First-principles data

r2SCAN on HSE06 geometries gives a cobalt dopant on a tin site (Co_Sn) in rutile SnO2 (charge 0, spin 1/2, about D2h symmetry, nucleus: Sn with 6 O at 2.06 to 2.09 Å, 3.68 Å from the atom with the most spin, mean of 4 alike) (remark: the isotropic part lacks core polarization) an a_iso(¹¹⁹Sn) of -22.4 MHz and a ¹¹⁹Sn dipolar hyperfine coupling T (A∥ = a_iso + 2T) of -0.55 MHz.